DFT results

r²SCAN with semicore states gives a Zn atom (bonded to 4 O at 1.88 to 2.06 Å) in low-density amorphous structure of InGaZnO4 at 5.53 grams per cubic centimetre (pristine structure from quench run 4) (remark: such values missed their lab check; a learned potential made the glass) a quadrupole coupling C_Q of ⁶⁷Zn of -27.1 MHz.